First-principles data

hydroxylated m-HfO2(-111) with 2.3 terminal and 2.3 bridging OH groups per nm², band of the skeletal bend at Mo bonded to five F and two O (mixed with the skeletal bend at Hf bonded to F and six O; the lower in wavenumber of 2 such; one mode per cell) at the reacting site after the step O-H* + MoF6 → O-MoF5* + HF, slab model with a cell area of 1.3 nm² by r2SCAN+rVV10 (remark: such values missed their lab check in r2SCAN+rVV10; other bonds also changed, which the equation doesn't show; the product may have lower forms; less sure, as it couples to atoms that were held) → harmonic frequency ω 318 1/cm, harmonic frequency of the deuterated isotopologue (D replacing H) 319 1/cm
bare Ru(0001) surface, band of the C-O stretch of CO bonded to W (the higher in wavenumber of 2 such; one mode per cell) at the reacting site before the step W(CO)5* → W(CO)4* + CO* (earlier: W(CO)6 dissociates at its bond to CO), slab model with a cell area of 1.0 nm² by rev-vdW-DF2 (remark: such values missed their lab check in r2SCAN+rVV10) → harmonic frequency ω 2047 1/cm
α-SnO, O-site N complexed with H at an interstitial site (N_{O}–H_{i}), charge 0, C1 but nearly Cs symmetry, local vibrational mode: the 2nd highest of 4, a bend or wag of H across its bond to N by r2SCAN → harmonic frequency ω 1017 1/cm, wavenumber ν̃ in the harmonic approximation for ²H on the defect's H site 733 1/cm, harmonic LVM frequency (defect nitrogen as ¹⁵N instead of ¹⁴N) 1016 1/cm
hydroxylated (101) face of α-cristobalite SiO2 with 4.9 OH nm⁻² present as single silanols, band of the bend of OH bonded to Si (mixed with the Si-O stretch of OH bonded to Si; the higher in wavenumber of 2 such; one mode per cell) at the reacting site after the step O-H* + HfCl4 → O-HfCl3* + HCl, slab model with a cell area of 1.6 nm² by r2SCAN+rVV10 (remark: such values missed their lab check in r2SCAN+rVV10; the product may have lower forms) → harmonic frequency ω 910 1/cm
CaF2 (Fm-3m), vacancy of Ca next to interstitial H, charge -1, C2v symmetry, local vibrational mode: the 2nd highest of 4, an asymmetric F-H-F stretch by r2SCAN → harmonic frequency ω 1263 1/cm, harmonic mode frequency ω (72-site supercell, Brillouin zone sampled at one point) 1270 1/cm, wavenumber ν̃ in the harmonic approximation for ²H on the defect's H site 916 1/cm
bare Ir(111) surface, band of the Ir-H stretch of IrH bonded to 9 Ir and Si (one mode per cell) at the reacting site before the step SiH3* → SiH2* + H* (earlier: SiH4 dissociates at its bond to H), slab model with a cell area of 1.0 nm² by rev-vdW-DF2 (remark: such values missed their lab check in r2SCAN+rVV10; one H had left the Si atom beforehand, which the equation doesn't show) → harmonic frequency ω 2060 1/cm
bare Mo(110), band of the up-and-down vibration of H bonded to three Mo (mixed with the in-plane vibration of H bonded to three Mo; one mode per cell) at the reacting site after the step Me* → CH2* + H* (earlier: Me is adsorbed alone), 1.1 nm² cell by rev-vdW-DF2 (remark: such values missed their lab check in r2SCAN+rVV10; the product may have lower forms) → harmonic frequency ω 1205 1/cm
OH/H-terminated AlN(10-10) (one OH on each surface Al, one H on each surface N), band of the Hf-Cl stretch of Cl bonded to Hf (2 modes per cell) at the reacting site after the step O-H* + HfCl4 → O-HfCl3* + HCl, slab model with a cell area of 0.9 nm² by rev-vdW-DF2 (remark: the product may have lower forms; less sure, as it couples to atoms that were held) → intensity-weighted mean harmonic frequency 328 1/cm